r2SCAN+rVV10 predicts that Mn substituting for Co at the coincidence interface of Si-terminated CoSi2(111) with two sheets of graphene (one solute atom per 1.10 nm², matched at 3:7 surface cells, rotated by 10.9°, graphene strained by 0.1% and 0.1%) (remark: the same calculation in r2SCAN missed its lab check; an idealized interface, with no sites tried inside the graphene) has a solute-induced change in the work of separation per solute atom in the Rice-Wang model, solute on the CoSi2 side after fracture (negative = embrittling) of -0.01 eV and a ΔW_sep/A, solute on the CoSi2 fracture surface of 0.00 J m⁻².